With hybrid DFT (HSE06), we obtain for P on In's site next to Sn on In's site in zinc-blende InP in F-43m (in its lowest form at each charge) a change in formation energy at a hydrostatic volume change of -1.5% (charge +1, Fermi level at the valence band top) of -70 meV, a change in formation energy at a hydrostatic volume change of +1.5% (charge +1, Fermi level at the valence band top) of 61 meV, a change in formation energy at -2% biaxial strain in the (001) plane in the most favourable orientation (charge +1, Fermi level at the valence band top) of -32 meV, a change in formation energy at +2% biaxial strain in the (001) plane in the most favourable orientation (charge +1, Fermi level at the valence band top) of 173 meV, a change in formation energy at -1% strain under uniaxial stress along [110] in the most favourable orientation (charge +1, Fermi level at the valence band top) of -4 meV and a change in formation energy at +1% strain under uniaxial stress along [110] in the most favourable orientation (charge +1, Fermi level at the valence band top) of 7 meV.
With r²SCAN with semicore states, we obtain for an O atom (bonded to 3 Ga at 1.87 to 1.90 Å) in In-Ga-O in the amorphous phase (In:Ga at. ratio 1:5) (quenched, defect-free, sample ID 5) (remark: such values missed their lab check; a learned potential made the glass) a quadrupole coupling C_Q of ¹⁷O of 5.62 MHz.
With PBE0-D4//rev-vdW-DF2, we obtain for solid Lu(C2H12B2N)3(thf) (C2H12B2N has SMILES [BH3-][N+]([BH3-])(C)C) (P21/c molecular crystal with 4 formula units in the primitive unit cell) (remark: the same calculation in rev-vdW-DF2 missed its lab check on differences between like compounds) a sublimation enthalpy at 298 K of 124.5 kJ/mol.
With rev-vdW-DF2 with spin-orbit coupling, we obtain for bilayer MoSSe with the Se–Se interface (S–Mo–Se/Se–Mo–S) and AbA BcB stacking (vertical pressure Pz = 8 GPa, site labels in bottom-up order, uppercase anions) (remark: not checked against measurements) a valence band maximum relative to the vacuum above (at Γ) of -5.735 eV, a share of the valence band maximum on layer 1 from the bottom of 44 %, a share of the valence band maximum on layer 2 from the bottom of 56 %, a conduction band minimum relative to the vacuum above (at 0.58 of the way from Γ to K) of -4.846 eV, a share of the conduction band minimum on layer 1 from the bottom of 63 % and a share of the conduction band minimum on layer 2 from the bottom of 37 %.
With rev-vdW-DF2, we obtain for Sc(N(CH3)2)3 adsorbed on Al/Sc-terminated Al3Sc(111) precovered with 5.4 C2H5 per nm² (2.03 nm² of surface per periodic cell) (remark: this method missed its lab check on clean surfaces; it binds differently on the clean surface) a change in adsorption energy from the clean surface (positive if weaker) of 1.80 eV.
Calculations on dissolved Ir in MoN in Pnma (rich limits set by the pure elements or spontaneous vacancies, ignoring other compounds) with PBEsol on r²SCAN geometries (remark: not checked against measurements; the perfect host can distort, which makes this less sure; this route is in doubt) yield an equilibrium activation energy of diffusion as an interstitial, from its most stable site (Mo-rich) of 7.28 eV and an equilibrium activation energy of diffusion as an interstitial, from its most stable site (N-rich) of 8.36 eV.
Calculations on an N vacancy with 2 F atoms added near the interface between Al2O3 and Al0.25Ga0.75N(0001) (in the Al0.25Ga0.75N, 1.5 Å away from interface 1 with Al2O3, gallium face (0001)) with DFT (r2SCAN) (remark: one site in one model; not checked against measurements) yield a binding energy (positive if bound) relative to 2 free F atoms (charge -1 before and after) of 10.36 eV.
Calculations on antipolar orthorhombic (Pbca) ZrO2 with Se on 6.25% of the anion sites (Zr32O60Se4 periodic cell, no epitaxial constraint, relaxed lattice) with r²SCAN+rVV10 yield a mean Bader charge of Zr of 2.64 e, a mean Bader charge of O of -1.34 e and a mean Bader charge of Se of -1.02 e.
Calculations on a Mn adatom on Rh(111) with r²SCAN+rVV10 (remark: this method missed its lab check on metal adatoms; the slab's magnetism may be an artefact) yield an adsorption energy from the free atom (negative if bound) of -3.719 eV.
Calculations on an isolated Pt adatom at a close-packed step edge of V(110) with DFT (PBEsol) (remark: the same calculation in r2SCAN+rVV10 missed its lab check on barriers; the program warned about an electronic state) yield a barrier for descending the step by exchange, from its upper edge of 0.369 eV and a Ehrlich-Schwoebel barrier by exchange (descent saddle less terrace saddle) of 0.056 eV.
With r²SCAN with a full core hole, we obtain for an O atom (neighbours Ga at 1.92 Å (which has 5 O), In at 2.09 Å (5 O), In at 2.18 Å (6 O)) in In-Ga-O in the amorphous phase (In:Ga at. ratio 2:1) (defect-free, melt-quenched sample 4, broadened by 1 eV, energy scale aligned to the experimental peak of ZnO) (remark: such values missed their lab check; a learned potential made the glass) an onset of the O K-edge absorption (where the cross-section reaches 0.25 Mb) of 531.41 eV, a centroid of the O K-edge absorption (over 528 to 548 eV) of 538.30 eV, a peak energy of the O K-edge absorption (1st of 2 peaks) of 534.1 eV and a peak energy of the O K-edge absorption (2nd of 2 peaks) of 538.8 eV.
With r²SCAN on HSE06 geometries, we obtain for C on Al's site next to Ga on Al's site in α-Al2O3 in R-3c (charge +2, spin 1/2, about C1 symmetry, nucleus: Al with 5 O at 1.80 to 1.94 Å, 1.88 Å from the atom with the most spin) a quadrupole coupling eQVzz/h of ²⁷Al of 5.57 MHz and a net spin on the atom (in its Voronoi cell) of -0.004 electrons.